DFT results

Within HSE06 (relaxed in HSE06), H at an interstitial site in amorphous In-Ga oxide (In:Ga = 1:1 at. ratio) (Fermi level at the conduction band minimum, against ½H2) (remark: a learned potential made the glass; the activation energy is too high, to judge by measurements) is found to have a sample-to-sample standard deviation of the sum of the lowest formation energy and the long-range migration barrier, charge state +1 of 0.13 eV.
Within HSE06, H interstitial in amorphous In-Sn-Zn-O (In:Sn:Zn = 3:1:2) (Fermi level at the conduction band minimum, against ½H2) (remark: a learned potential made the glass; the activation energy is too high, to judge by measurements on In-Ga-Zn oxides) is found to have a sample-to-sample standard deviation of the sum of the lowest formation energy and the long-range migration barrier, charge state +1 of 0.11 eV.